r²SCAN+rVV10 run on K₈CaSe₆ (space group I4̄2m) finished: interband ε2 (0.5 eV) = 1.1, interband ε2 (0.75 eV) = 0.39, interband ε2 (1 eV) = 0.16, interband ε2 (1.25 eV) = 0.08, interband ε2 (1.5 eV) = 0.04, interband ε2 (2 eV) = 0.02